DFT results

LAK on r²SCAN geometries run on amorphous In-Zn oxide (In:Zn = 2:1), Zn atom (bonded to 4 O; to 5 O without the defect; 2.38 Å from the defect) at an O vacancy (charge +2; the missing O was bonded to 3 In and 1 Zn; nearest metals In at 2.3 Å, Zn at 2.4 Å, In at 2.7 Å, In at 2.8 Å and In at 3.0 Å) (remark: such values missed their lab check; a learned potential made the glass; includes a lasting rearrangement of the glass) finished: quadrupole coupling C_Q of ⁶⁷Zn = 30.9 MHz
r²SCAN run on amorphous In-Zn oxide (In:Zn = 5:1), H atom (neighbours In at 1.85 Å (which has 5 O), In at 1.88 Å (5 O); nearest O at 2.62 and 2.67 Å) at interstitial H (charge -1; as H on metal; nearest metals In at 1.9 Å, In at 1.9 Å, In at 3.1 Å, In at 3.3 Å and Zn at 3.4 Å) (remark: such values missed their lab check, which had only other elements; a learned potential made the glass; usually not the lowest form at this charge) finished: quadrupole coupling C_Q of ²H = 0.067 MHz, field-gradient asymmetry η = 0.21
harmonic transition-state theory on r²SCAN+rVV10//rev-vdW-DF2 run on the reaction Hf(N(CH3)2)3(Cp)* → Hf(N(CH3)2)2(Cp)* + N(CH3)2* on Si-terminated HfSi(210) (axes b < c < a) (remark: the same calculation in rev-vdW-DF2 missed its lab check on barriers; DFT didn't follow the whole path) finished: log10 of the forward rate constant in s⁻¹ (200 °C) = 8.0, log10 of the forward rate constant in s⁻¹ (300 °C) = 8.7, log10 of the forward rate constant in s⁻¹ (400 °C) = 9.2, log10 of the backward rate constant in s⁻¹ (300 °C, per site at unit coverages) = -4.6, log10 of the reaction probability per collision from the gas (300 °C) = 0.0
r²SCAN run on beta-SiC, Si-site Mn, spin-polarized, total moment 2 μB at charge state +1 and 3 μB at charge state 0 (remark: such values missed their lab check) finished: emission width at 0 K (hole capture at charge 0) = 0.37 eV
harmonic transition-state theory on RPBE//rev-vdW-DF2 run on the reaction SiH3SiH2SiH2* → SiH2SiH2* + SiH3* on Co/Si-terminated CoSi2(110) (remark: the barrier may be far too high, as the path may not begin at the reactant's lowest pose; no saddle, as the path falls straight to the products) finished: log10 of the backward rate constant in s⁻¹ (300 °C, per site at unit coverages) = 0.6
RPBE at r²SCAN's lattice run on polar orthorhombic HfO2 in Pca2_1, Sc–Si defect pair (Sc_Hf–Si_Hf), charge -2, C1 symmetry, local vibrational mode: the only one, mainly a stretch of O-Si (remark: its lab check passed, but had no case like this; may lie within the host's longitudinal optical band) finished: harmonic wavenumber = 787 cm-1
harmonic transition-state theory on r²SCAN+rVV10//rev-vdW-DF2 run on reaction Ru(PhEt)* + O* → Ru* + cyclo[C(CH2CH3)CH(O)CHCHCHCH]* on Ru(10-15), PhEt: ethylbenzene (remark: the same calculation in rev-vdW-DF2 missed its lab check on barriers; an adsorbate's ring lies on the surface, and has nearly left its metal; the barrier may be too low, as DFT didn't follow the whole path; a much lower path may exist; only an estimate, as no saddle converged) finished: log10 of the forward rate constant in s⁻¹ (200 °C, per site at unit coverages) = -22.5, log10 of the forward rate constant in s⁻¹ (300 °C, per site at unit coverages) = -16.1, log10 of the forward rate constant in s⁻¹ (400 °C, per site at unit coverages) = -11.6
r²SCAN run on B substituting for Si at the coincidence interface of B20 CoSi(001) with N-terminated TiN(111), one solute atom per 1.15 nm², matched at 6:15 surface cells, rotated by 0°, TiN strained by 1.5% and -2.4% (remark: not checked against measurements; an idealized interface, with no sites tried inside the TiN; r2SCAN probably overstates its magnetism; may not be fully relaxed; the host has moments that may be an artifact; the interface was relaxed in a higher electronic state) finished: free-surface segregation energy from a substitutional site in bulk CoSi (negative if bound) (solute on the CoSi fracture surface) = -0.26 eV
r²SCAN+rVV10//rev-vdW-DF2 run on CHC(CF3)O on the (100) surface of rhodium (remark: the same calculation in rev-vdW-DF2 missed its lab check) finished: formation energy (against CH4(g), H2O(g), HF(g) and H2(g)) = 4.31 eV
r²SCAN run on cubic Y2O3 in Ia-3, Si on Y's site next to interstitial O, charge -1, C1 symmetry, atom: the defect's Si, with 4 O as neighbours finished: single-atom (Einstein) wavenumber (stiffest axis, with all other atoms held) = 658 cm-1, single-atom (Einstein) wavenumber (middle axis, with all other atoms held) = 638 cm-1, single-atom (Einstein) wavenumber (softest axis, with all other atoms held) = 621 cm-1
HSE run on O vacancy with added OH near the interface of SiO2 on Si(001) (model 2), depth in Si = 0.8 Å, relative to interface 1 (remark: one site in one model) finished: net spin moment (charge state 0) = 1 μB, largest Hirshfeld spin of one atom, on Si (charge state 0) = 0.20 μB
DD-PBE0 run on one F atom replacing one O atom in amorphous Ga-Zn oxide (Ga:Zn atomic ratio 1:2), O site with d(O–Ga) = 1.85 Å and d(O–Zn) = 1.97, 2.02, 2.12 Å in the defect-free cell (remark: a learned potential made the glass; not checked against measurements; one site in one model) finished: Fermi level, counted upwards from the conduction band minimum, at which the ion takes two electrons and parts into a neutral O vacancy and a distant ion (charge +1) = -0.25 eV
GGA-PBEsol run on anatase TiO2 in I4_1/amd, Ag interstitial defect, in the lowest-energy configuration along its migration path (remark: not checked against measurements) finished: lowest principal value of the elastic dipole (positive if it expands the crystal) (charge +1, Fermi level at the valence band top) = 9.8 eV, middle principal value of the elastic dipole (positive if it expands the crystal) (charge +1, Fermi level at the valence band top) = 12.3 eV, highest principal value of the elastic dipole (positive if it expands the crystal) (charge +1, Fermi level at the valence band top) = 12.3 eV
HSE06-D3(BJ)//r²SCAN+rVV10 run on Ge(001)-(2×1):H surface, apart from the reacting sites, reaction BCl2* + H* → BCl* + HCl(g) (elimination from an adsorbed fragment; the group's Cl leaves with the other site's H, and its B atom bonds to that site) at neighbouring atoms of two dimers in one row (Ge-BCl2 and Ge-H), lateral cell area of 2.56 nm² (remark: not checked against measurements) finished: reaction energy (to the separated products) = 2.31 eV, reaction energy (to the adsorbed products, before desorption) = 2.05 eV, desorption energy of the gaseous product = 0.26 eV
PBE0-D3(BJ)//ωB97X-D3(BJ) run on product complex for the gas-phase ligand-exchange reaction TiF4 + SnCl4 → TiClF3 + SnCl3F, singlet spin state (remark: not checked against measurements) finished: enthalpy at 298 K relative to the separated reactants = 30.6 kJ/mol
r²SCAN+rVV10 run on α-cristobalite SiO2(101) with a single-silanol surface concentration of 4.9 × 10¹⁴ cm⁻², reaction O-B(OiPr)2* + H2O → O-B(OH)(OiPr)* + iPrOH (co-reactant's ligand exchange; following O-H* + B(OiPr)3 → O-B(OiPr)2* + iPrOH; the grafted B is bonded to one O of the surface), lateral cell size 1.63 nm² finished: zero-point correction to the activation barrier (from the adsorbed state) = -0.11 eV, zero-point correction to the transition-state energy (relative to the separated reactants) = 0.02 eV, zero-point correction to the adsorption energy before reaction = 0.13 eV, zero-point correction to the reaction energy (from the separated reactants to the separated products) = 0.07 eV
r²SCAN+rVV10 run on short-circuited RuO2(100)/Pca2_1-Hf0.5Zr0.5O2(001)/RuO2(100) heterostructure with each electrode terminated by its O plane, 8 cation planes thick, ordered alloy, rutile RuO2 strained to fit the film, abrupt single-domain model, polarization counted from cubic fluorite, with 1/2 N added for each outermost cation at its top interface, polarized toward the top interface, planes counted from the interface that the polarization points away from (remark: not checked against measurements) finished: density of states at the Fermi level in cation plane 7 = 0.0021 per eV per cation, density of states at the Fermi level in cation plane 8 = 0.036 per eV per cation
r²SCAN ΔSCF on r²SCAN+rVV10 geometries run on hydroxylated wurtzite ZnO(0001) with a bridging OH density of 5.6 × 10¹⁴ cm⁻², surface Zn atom (bonded to 3 O, and to N of the adsorbate; 1.2 Å below the adsorbate-free surface's top heavy atom; one of 2 alike) beside the adsorbed product of the step OH* + NH3 → NH2* + H2O, at a coverage of 0.92/nm² (remark: the slab has an unscreened polarization field; the slab's own field lowers the top's lines by roughly 0.2 eV against the substrate's; its calibration, in a metal, may not carry over; the product may have lower forms) finished: core-level Zn 2p3/2 binding energy (from the vacuum level of the adsorbate-free surface, calibrated to one measured line) = 1024.19 eV
r²SCAN run on RhAl in Pm-3m, S trapped at a vacancy of Al, S next to 8 Rh and 5 Al (remark: not checked against measurements; the small cell strains the interstitial, raising its energy) finished: binding energy of interstitial S to the vacancy (positive if they attract, without zero-point energy) = 3.46 eV, binding energy of interstitial S to the vacancy (positive if they attract, with zero-point energy) = 3.50 eV
r²SCAN ΔSCF on r²SCAN+rVV10 geometries run on amorphous Al2O3 bearing 7.2 fluorine atoms per square nanometer, Si atom (bonded to H and 3 C) of intact adsorbed SiHMe3, at a coverage of 0.90/nm² (remark: its lab check passed, but had no case like this; one small patch, and a learned potential made the glass; the surface is metastable, as it has a lower form) finished: core-level Si 2p3/2 binding energy (from the vacuum level of the adsorbate-free surface, calibrated to one measured line) = 106.99 eV
rev-vdW-DF2 run on Ag_Cu substitutional defect at the coincidence interface of θ-CuAl2(001) terminated by Al and two graphene layers, area per solute 1.08 nm², commensurate at 3:20 surface cells, twist angle of 15°, in-plane strains of 3.5% and -0.4% in the graphene (remark: the same calculation in r2SCAN missed its lab check; an idealized interface, with no sites tried inside the graphene) finished: Rice-Wang change in the work of separation per solute atom (negative if embrittling) (solute on the CuAl2 fracture surface) = 0.04 eV
RPBE at r²SCAN's lattice run on ordered Hf0.5Zr0.5O2 in Pc, C–vacancy defect pair (C_O–V_O), C1-symmetry defect of charge +2 at a 3-fold coordinated oxygen site, polar orthorhombic structure with alternating (001) layers of hafnium and zirconium finished: bond length C-O (at the defect) = 1.573 Å
r²SCAN ΔSCF on r²SCAN+rVV10 geometries run on W(110) slab with a p(2×1) array of O adatoms in threefold-coordinated hollows (½ monolayer), N atom (in C2H6N; bonded to 2 C, and to 2 W of the surface) of the adsorbed product of the step Ti(NMe2)4 → Ti(NMe2)3* + NMe2*, at a coverage of 0.88/nm² (remark: not checked against measurements; the product may have lower forms) finished: core-level N 1s binding-energy shift (relative to N bonded to 2 C and Ti in gaseous Ti(NMe2)4, after adding the adsorbate-free surface's work function) = 0.70 eV, initial-state part of the N 1s shift (relative to N bonded to 2 C and Ti in gaseous Ti(NMe2)4, after adding the adsorbate-free surface's work function) = 2.79 eV, final-state (screening) part of the N 1s shift (relative to N bonded to 2 C and Ti in gaseous Ti(NMe2)4, after adding the adsorbate-free surface's work function) = -2.09 eV
r²SCAN run on V_O near the a-La2O3/a-SiO2 interface, distance to interface 1 = 1.8 Å, in a-La2O3, La coordination number 4 (remark: one site in one model; a metastable level in HSE06; the glass itself may hold the carrier; a lower electronic state wasn't relaxed; a nearby site is lower; a lower state of another sort isn't counted; the same calculation in HSE06 missed its lab check) finished: transition level above valence band of amorphous La2O3 (+1/0) = 3.47 eV